CaH2B2O5 (Pmn2_1) by r²SCAN+rVV10 -> modulus of rigidity 62 GPa, E 142 GPa
VIr3 (P6_3/mmc) by DFT-PBE -> modulus of rigidity 201.5 GPa, E 500 GPa
BaLaTl2 (Fm-3m) by r²SCAN+rVV10 -> modulus of rigidity 16 GPa, E 43 GPa
YNiGa (Pnma) by DFT-r2SCAN -> modulus of rigidity 30 GPa, E 83 GPa
TaW2N3 (P4/mmm) by DFT-r2SCAN -> modulus of rigidity 216 GPa, E 537 GPa
Th2VS5 (C2/c) by DFT-r2SCAN -> modulus of rigidity 42 GPa, E 109 GPa
Na3TlAg2O6 (C2/m) by r²SCAN+rVV10 -> modulus of rigidity 38 GPa, E 99 GPa
TaW2N2 (P63/mmc) by DFT-r2SCAN -> modulus of rigidity 190 GPa, E 485 GPa
Tl6InAs3 (P-1), no spin by r²SCAN+rVV10 -> modulus of rigidity 7 GPa, E 20 GPa
RbTe (Pbam) by r²SCAN+rVV10 -> modulus of rigidity 11 GPa, E 27 GPa
Cs2WO4 (C2/m) by r²SCAN+rVV10 -> modulus of rigidity 9 GPa, E 25 GPa
WOs2Rh2 (Cmcm) by DFT-r2SCAN -> modulus of rigidity 198 GPa, E 501 GPa
Cs2V4O11 (Pmm2) by r²SCAN+rVV10 -> modulus of rigidity 17 GPa, E 45 GPa
Re2NiIr2 (I4/mmm) by DFT-r2SCAN -> modulus of rigidity 160 GPa, E 412 GPa
ordered K0.5Na0.5Si4 (P2/m) by r²SCAN+rVV10 -> modulus of rigidity 18.3 GPa, E 46.4 GPa
MgAu3 (I4/mmm) by DFT-r2SCAN -> modulus of rigidity 35 GPa, E 97 GPa